DFT-r2SCAN run on Zn3Cu4 (space group Immm) finished: bulk modulus = 138 GPa
DFT-r2SCAN run on Ag6LaBa2 (space group P6/mmm) finished: reflectance (450 nm) = 48 %, reflectance (550 nm) = 57 %, reflectance (633 nm) = 57 %, reflectance (650 nm) = 57 %
DFT-r2SCAN run on IrErGe2 (space group Immm) finished: absorption of a small sphere in water (400 to 700 nm) = 13 μm²/μm³, absorption of a small sphere in water (700 to 1350 nm) = 7.5 μm²/μm³
DFT-r2SCAN run on RhMgLiO4 (space group Imma) finished: electron mass (along b) = 7.1 m_e, electron mass (along a) = 7.7 m_e